First-principles data

| crystal | symmetry | system | functional | result |
|---|---|---|---|---|
| MnFe2Co3 | P4/mmm, No. 123 | under biaxial strain of +2.4% in the (110) plane | PBEsol | density of states within about 0.2 eV of the Fermi level 0.473 states/eV per atom; spin polarisation near the Fermi level 27.45 %; largest spin moment on one atom 3.096 μB; energy relative to the unstrained cell 15.42 meV/atom; mean in-plane stress, positive in tension 8.880 GPa |
| AgSc2In | Pmmm | - | r2SCAN | density of states within about 0.2 eV of the Fermi level 0.687 states/eV per atom; mean Fermi velocity 3.309 10⁵ m/s; Drude plasma energy (mean over directions) 3.837 eV; resistivity times mean free path, ρλ (mean over directions) 14.69 10⁻¹⁶ Ω m² |
| RuSi2 | Fm-3m, No. 225 | - | OFR2 | density of states within about 0.2 eV of the Fermi level 0.738 states/eV per atom; mean Fermi velocity 5.664 10⁵ m/s |
| Ti4BN3 | Pm-3m, No. 221 | - | r2SCAN | density of states within about 0.2 eV of the Fermi level 0.343 states/eV per atom; shear modulus (Hill average) 186.2 GPa; Young's modulus (Hill average) 452.4 GPa; elastic constant C11 528.2 GPa; elastic constant C12 132.6 GPa; elastic constant C44 178.8 GPa |